DFT results

Formula	Symmetry	Case	Theory	Result	lab value
V4Re3Os	Im-3m, cubic	-	DFT-PBEsol	density 14.64 g/cm³; states at Fermi level 0.54 per eV per atom	-
AgGeSbSe3	P31	-	DFT-r2SCAN	density 5.82 g/cm³; cohesive energy 3.03 eV/atom	-
MgNb3O5	P-1	-	r²SCAN+U	density 5.52 g/cm³	-
Ba2Ir3O9	I23	-	DFT-r2SCAN	density 7.82 g/cm³; energy above competing phases -6 meV/atom; cohesive energy 5.24 eV/atom; states at Fermi level 0.33 per eV per atom	-
Hg7Ge5F18	P321, trigonal	-	r²SCAN+D4	density 6.92 g/cm³; energy above competing phases 53 meV/atom	-
(NO)(PF5)(PF6)	P1, triclinic	-	r²SCAN+rVV10	density 2.61 g/cm³; energy above competing phases 14 meV/atom; cohesive energy 4.02 eV/atom	-
pyrite-type OsTe2	-	-	DFT-r2SCAN	density 11.07 g/cm³; cohesive energy 4.35 eV/atom; states at Fermi level 0.015 per eV per atom	-
VO2(M1)	P21/c, monoclinic	spin polarization neglected	r²SCAN+U	density 4.74 g/cm³	VO2 (P21/c): density 4.68 g/cm³
NaPb2LaSe4	Imma, orthorhombic	-	DFT-r2SCAN	density 6.35 g/cm³; energy above competing phases 11 meV/atom; cohesive energy 3.93 eV/atom	-
AgBS2	I-42d	-	DFT-r2SCAN	density 4.70 g/cm³; energy above competing phases 44 meV/atom; cohesive energy 4.07 eV/atom	-
CrMnSi4	C222, orthorhombic	-	DFT-r2SCAN	density 5.25 g/cm³; cohesive energy 4.42 eV/atom; states at Fermi level 0.144 per eV per atom	-
Hf2(CN2)N2	P-3m1, trigonal	-	DFT-r2SCAN	density 8.20 g/cm³; energy above competing phases -41 meV/atom; cohesive energy 6.94 eV/atom	-
In2Sn3Bi2	Pnnm, orthorhombic	-	r²SCAN+rVV10	density 8.33 g/cm³; energy above competing phases 138 meV/atom; cohesive energy 2.85 eV/atom; states at Fermi level 0.44 per eV per atom	-
NdCdPO	P4/nmm, tetragonal	-	DFT-r2SCAN	density 6.52 g/cm³; energy above competing phases 11 meV/atom	-
Co2SiP4	Fd-3m	-	DFT-r2SCAN	density 4.26 g/cm³; energy above competing phases 271 meV/atom; cohesive energy 4.17 eV/atom; states at Fermi level 0.31 per eV per atom	-
BeW6O12	R3, rhombohedral	-	DFT-r2SCAN	density 9.35 g/cm³; energy above competing phases 19 meV/atom; cohesive energy 6.63 eV/atom	-